DFT results

According to SevenNet-l3i5 (machine-learned potential), Sc4GaSeS2 (P2/m) has a lowest optical phonon at the zone centre (negative if imaginary) of 85.32 cm⁻¹. According to PET-OMAD-S (machine-learned potential), HfV3Pb2C2 (P3m1) has a lowest optical phonon at the zone centre (negative if imaginary) of 45.06 cm⁻¹.